When the (0001) surface of CsMo3Te3 [P6_3/m] (11.4 Å film) is calculated with MS-PBEl (remark: doubtful: it includes the strain energy of another functional's geometry), the specific surface energy is 0.59 J/m2.
We ran HSE06 on the (1 0 1) surface of ThAsS [P4/nmm] (14.3 Å film) (remark: doubtful: it includes the strain energy of another functional's geometry) and found that its specific surface energy is 0.86 J/m2.
We ran PBEsol on the (11-20) surface of rhombohedral nickel(II) sulfide (4.7 Å film) and found that its specific surface energy is 0.87 J/m2.
We ran r²SCAN on the (0 0 1) surface of Pt4Ag [C2/m] (12.0 Å film) and found that its specific surface energy is 2.07 J/m2.